First-principles data

PBEsol on HSE06 geometries predicts that vanadium in an interstitial position in diamond cubic Si in No. 227 (charge +1, spin 2, about D2d symmetry, nucleus: Si with 4 Si at 2.35 to 2.42 Å and 1 V at 2.75 Å, 2.75 Å from the atom with the most spin, mean of 2 alike) (remark: the ground state is unsure; not a gapped ground state in this method) has a Voronoi spin population of the atom of 0.088 electrons.